| formula | symmetry | case | functional | remark | result |
|---|---|---|---|---|---|
| nickel silicide Ni2Si | Pnma | Nb replacing Ni (Nb_Ni), the lowest of the inequivalent sites, rich limits set by the pure elements or spontaneous vacancies, ignoring other compounds | PBEsol on r²SCAN geometries | not checked against measurements | heat of solution of bulk niobium at the Ni-rich limit 1.11 eV; heat of solution of bulk niobium at the Si-rich limit 0.17 eV |
| NiAl intermetallic | Pm-3m | Cr replacing Al (Cr_Al), rich limits set by the pure elements or spontaneous vacancies, ignoring other compounds | PBEsol on r²SCAN geometries | not checked against measurements | heat of solution of bulk chromium at the Ni-rich limit 0.60 eV; heat of solution of bulk chromium at the Al-rich limit 1.72 eV |
| interstitially incorporated Co in amorphous GeO2 | - | charge +1, Fermi level at mid-gap, mean over cells' lowest sites | r2SCAN | not checked against measurements; a learned potential made the glass | solution energy relative to bulk Co 0.60 eV; solution energy referenced to the isolated Co atom -4.03 eV |
| titanium aluminum nitride TiAlN2 | I4_1/amd | V_Ti–Br complex, Br next to 6 N and 3 Ti and 1 Al, one Al atom moved from its own site to a site of Ti, including the vacancy's formation, Br taken from Br2 gas, removed Ti referred to the pure element | r2SCAN | not checked against measurements | heat of solution without zero-point correction 10.02 eV; ZPE-corrected solution energy 10.05 eV |